DFT results

r²SCAN gives Cu2CoO3 (Pmmn) an antiferromagnetic transition temperature of 179 K, a magnetic transition temperature from mean-field theory (MFT) of 371 K, a Weiss temperature θ_W of -179 K, a width of the magnon spectrum of 347 meV and a largest spin-wave velocity of 50 km/s.

r²SCAN predicts that BaLa2Cr2TiO9 (Cmmm) has an antiferromagnetic transition temperature of 181 K, a magnetic transition temperature from mean-field theory (MFT) of 339 K, a Weiss temperature θ_W of -393 K, a width of the magnon spectrum of 62 meV, a largest spin-wave velocity of 27 km/s and a slowest magnon speed of 13 km/s.